monoclinic Ga₄SiGe₃Te₄ (Cm) by rVV10 -> formation enthalpy -0.21 eV per atom
CsK2Nb3O9 (P3m1) by PBEsol -> formation enthalpy -2.57 eV per atom
Mo2WMn6Pt3 (C2/m) by MACE-MPA-0 (machine-learned potential) -> formation enthalpy -0.18 eV per atom
monoclinic Li₄Zr₂Se₃S₃ (Cm) by PET-OMat-S+D3(BJ) (machine-learned potential) -> formation enthalpy -1.42 eV per atom
tetragonal LaSr₂Ca₃ intermetallic (P4/mmm) by MS-PBEl (remark: doubtful: it includes the strain energy of another functional's geometry) -> formation enthalpy 0.09 eV per atom
InGaBSb3 (Cc) by LDA -> formation enthalpy 0.12 eV per atom
monoclinic potassium gallium scandium oxide K₂GaScO₄ (P2/m) by r2SCAN+D3(BJ) -> formation enthalpy -2.49 eV per atom
tetragonal Hf₄PtPd intermetallic (P4/mmm) by rMS-RPBEl -> formation enthalpy -0.67 eV per atom